With optB88-vdW, we obtain for tetragonal LuFeSi (P4/nmm) a calculated band gap of 0.0 eV.
Calculations on orthorhombic SrAu2GeO4 (I222) (uniaxial strain ε = -3% along [010]) with HSE yield a calculated band gap of 1.3 eV.